crystal & case & theory & remark & result \\
\hline
fluorinated monoclinic HfO2(-111), with 18.3 F per nm² & reaction Hf(CH3COO)* + F* + CH3COOH(g) → Hf(CH3COO)2* + HF(g) at a top Hf atom (originally bonded to 6 F; already out on the surface, 6.3 Å from its lattice site), in a rebuilt form of the surface, 1.31 nm² cell & rev-vdW-DF2//r2SCAN+rVV10 & not checked against measurements; the surface has many rebuilt forms, and lower ones may exist; the surface is metastable, as it has a lower form & reaction energy of the ligand's uptake -0.20 eV \\
phosphorus interstitial in the subsurface region of Ru(10-10) & 1.4 × 10¹⁴ P atoms/cm², most stable position in the 2.15–4.3 Å depth range & RPBE on rescaled rev-vdW-DF2 geometries & the same calculation in rev-vdW-DF2 missed its lab check on pure metals; metastable, as a structure with a displaced host atom lies over 1 eV lower & E_abs = E(host + P) − E(host) − [E(PH3, gas) − 3/2 E(H2, gas)] 3.03 eV; ΔE vs. P(ads) 5.21 eV \\
SiH2I2* ⟶ SiH2I* + I* on a 3.4 nm⁻² EtCp-precovered, Si-terminated CoSi2(111) surface & A = 1.49 nm² & RPBE//rev-vdW-DF2 & the layer rearranges into a higher form than its reference, and a lower one may exist; the layer has a lower arrangement that the search missed; a lower path may have been missed; no saddle, and the path may rise further & proposed-path peak energy vs. separately adsorbed products 2.94 eV \\
α-cristobalite SiO2(101) with 4.9 single silanols per nm² & band of the Si-O stretch of O bonded to Si and Sn (mixed with the Sn-O stretch of O bonded to Si and Sn; one mode per cell) at the reacting site after the step O-SiMe3* + Sn(NMe2)4 → O-Sn(NMe2)3* + SiMe3(NMe2) (earlier: SiMe3(NMe2) binds at O-H and loses NMe2 as HNMe2), 1.6 nm² cell & r2SCAN+rVV10 & such values missed their lab check in r2SCAN+rVV10; the product may have lower forms & harmonic vibrational frequency 1070 cm-1; vibrational wavenumber in the harmonic approximation with hydrogen exchanged for deuterium 1073 cm-1 \\
4H-carborundum & C vacancy adjacent to a F-on-C substitution, C h site and C k site, spin polarization 1 μB at q=+2, 0 μB at q=+1, metastable atomic arrangement at q=+2 & DD-r2SCAN & it has rearranged away from the named sites; such values missed their lab check & ΔE_rel at q = +2, initial geometry q = +1 0.65 eV; Huang–Rhys factor S for relaxation in charge state +2 from the geometry of charge state +1 17; effective phonon energy ħΩ in charge state +2, along the +2/+1 configuration coordinate 34 meV; ΔE_rel at q = +1, initial geometry q = +2 0.60 eV; Huang–Rhys factor S for relaxation in charge state +1 from the geometry of charge state +2 15; effective phonon energy ħΩ in charge state +1, along the +2/+1 configuration coordinate 36 meV \\
amorphous Ga-Zn mixed oxide with a molar Ga-to-Zn ratio of 5:1 & O atom (bonded to 3 Ga; 3.41 Å from the defect) at interstitial H (charge -1; as a hydroxyl; nearest metals Ga at 2.5 Å, Ga at 2.5 Å, Ga at 2.5 Å, Zn at 2.6 Å and Ga at 3.2 Å) & r2SCAN & such values missed their lab check; a learned potential made the glass; metals trap two of the electrons & oxygen-17 quadrupolar coupling C_Q 4.55 MHz; η_Q 0.40 \\
perovskite SrZrO3 supercell of 8 formula units with 1 Zr replaced by Zn and another 2 by Ta & lowest-energy arrangement found, stress-free, space group P-1, pseudocubic axes with a ≤ b ≤ c, single domain at 0 K, clamped strain & r2SCAN+rVV10 with PBEsol's Born charges and ε∞ & not checked against measurements & differential permittivity along b averaged over fields from −1 to +1 MV/cm 39.9; field-induced polarization along b at 1 MV/cm 3.44 μC/cm2; ESD at 1 MV/cm along b 1.73 J/cm³ \\
gas-phase ion-pair formation e⁻ + As(SMe)3 → As(SMe)2⁺ + SMe⁻ + e⁻ & - & CCSD(T)//ωB97X-D3(BJ) & not checked against measurements & thermochemical reaction threshold ΔE(0 K) 7.46 eV \\
aluminium nitride & Mg-on-Al substitution adjacent to a Ca-on-Al substitution, charge -1, spin 1/2, about Cs symmetry, nucleus: Mg with 4 N at 2.00 to 2.08 Å, part of the defect, 2.08 Å from the atom with the most spin & HSE06 & - & e²qQ/h for ²⁵Mg 11.4 MHz; quadrupolar asymmetry parameter η_Q 0.18; Voronoi spin population of the atom 0.000 electrons; local s-channel spin population (PAW-sphere projection) -0.001 electrons; l = 1 component of the spin population in the atom's PAW sphere -0.001 electrons; d-orbital spin population in the atom's PAW sphere 0.001 electrons \\
Ba-alloyed RP Sr4Ti3O10 (1 Sr → Ba per 2 f.u.) & stress-free, space group Amm2, the ideal Ruddlesden-Popper cell's axes a ≤ b, single domain at 0 K and fixed strain & PBEsol & the same calculation in r2SCAN+rVV10 missed its lab check & differential permittivity along b averaged over fields from −1 to +1 MV/cm 181; field-induced polarization along b at 1 MV/cm 15.94 μC/cm2; ESD at 1 MV/cm along b 4.95 J/cm³ \\
2-atom Nb cluster on bare Ti-terminated TiN(111) & minimum-energy configuration found, non-reacted with the surface & PBEsol & the same calculation in r2SCAN+rVV10 missed its lab check; includes a change of the slab's own moment; the program warned about an electronic state; the slab's magnetism may be an artefact & E_b = [n E_adatom/slab − E_cluster/slab − (n − 1) E_slab]/n 0.80 eV; detachment energy of one atom to an isolated adatom 1.59 eV; formation energy per atom relative to the bulk metal 1.00 eV; binding energy per atom relative to free atoms (positive = bound) 6.71 eV \\
indium(III) phosphide & Si-on-In substitution adjacent to a N-on-P substitution, charge +1, C3v symmetry, local vibrational mode: the highest of 6, mainly a stretch of Si-N & RPBE at r2SCAN's lattice & - & harmonic frequency calculated in the 64-atom host supercell with one k-point 623 cm-1 \\